First-principles data

anatase-type TiO₂ with S occupying 1 of the O sites in 16 formula units (stress-free, space group P1, the ideal anatase cell's axes a ≤ b) was studied in PBEsol on r²SCAN+rVV10 geometries (remark: not checked against measurements; functionals give different space groups), where its site-averaged aa component of the S Born effective charge tensor equals -0.48 e, its bb component of the Born effective charge tensor averaged over S sites equals -3.55 e and its site-averaged BEC of S along c equals -1.55 e.